Computed values

Crystal, Symmetry, System, Method, Remark, Ideal shear strength (first peak of the true stress) [GPa]
BeSe (beryllium selenide), F-43m, "in shear on (111) along [11-2], other stresses relaxed", RPBE, the same calculation in r2SCAN missed its lab check; another distortion may set in much earlier, 8.83
SiO2, P41212, "α-cristobalite structure, in shear on (011) along [100], other stresses relaxed", DFT-PBEsol, the same calculation in r2SCAN missed its lab check; in r2SCAN an instability sets in before the peak, 16.6